Task: estimate the r2SCAN with semicore states result for a Ga atom (bonded to 4 O at 1.81 to 1.91 Å) (the lower in coupling of 2 such) in reduced-density amorphous InGaZnO4 (ρ = 4.75 g cm⁻³) (defect-free, quenched sample 2) (remark: such values missed their lab check; a learned potential made the glass).
Answer: quadrupole coupling C_Q of ⁷¹Ga -14.5 MHz

Task: estimate the LAK on r2SCAN geometries result for a Ga atom (bonded to 4 O; 3.53 Å from the defect) at an O vacancy holding one H (charge -1; as H on metal; the missing O was bonded to 1 In and 2 Ga; nearest metals Ga at 1.9 Å, Ga at 2.1 Å, In at 2.2 Å, In at 3.5 Å and Ga at 3.7 Å) in amorphous In-Ga oxide (In:Ga = 1:1) (remark: such values missed their lab check; a learned potential made the glass; metals trap two of the electrons, and in HSE06 such forms are almost never as stable as charge +1; the sign means little, as η is near 1).
Answer: quadrupole coupling C_Q of ⁷¹Ga 12.8 MHz

Task: estimate the LAK on r2SCAN geometries result for a Ga atom (bonded to 5 O; 2.69 Å from the defect) at an O vacancy holding two H (charge +2; as one H on metal and a hydroxyl; the missing O was bonded to 3 Ga; nearest metals Ga at 1.8 Å, Ga at 1.8 Å, Ga at 2.6 Å, Ga at 3.1 Å and Ga at 3.5 Å) in Ga2O3 in the amorphous phase (remark: such values missed their lab check; a learned potential made the glass).
Answer: quadrupole coupling C_Q of ⁷¹Ga 23.9 MHz